[PBEsol] InSn2, (001) film, about 7 Å thick, with Si for the outermost Sn (remark: doubtful): DOS within ~0.2 eV of EF = 0.421 states/eV per atom
[HSE06] Al2O3 (Pm), N replacing O (N_O) (site 8 of 9), 1 in every 18 substituted: computed energy gap between occupied and unoccupied states = 3.255 eV, net magnetic moment of the simulation cell (spin only) = 1 μB, maximum site-projected spin moment = 0.648 μB